Simulation summary

KSn₃RuF₃ (space group #221) by r2SCAN+rVV10 → peak separation of the ¹¹⁹Sn quadrupole doublet 5.90 mm/s